Formula  System  Theory  Remark  Segregation energy at the most stable site, relative to the most stable site in bulk Al (negative = bound) [eV]
Ti at the Σ3 (112)[1-10] symmetric tilt grain boundary in fcc Al  1.28 solute atoms per nm²  PBEsol  the same calculation in r2SCAN missed its lab check  -0.12